Task: estimate the HSE result for S-decorated O vacancy near the interface of amorphous La₂O₃ on amorphous SiO₂ (z = 1.8 Å into amorphous La₂O₃, with z = 0 at interface 1) (remark: one site in one model; a metastable level; the defect moves or rebonds away from this site; includes a wider rearrangement of the stack; its depth differs with its charge; this method missed its lab check).
Answer: transition level above valence band of amorphous La2O3 (+1/0) 1.43 eV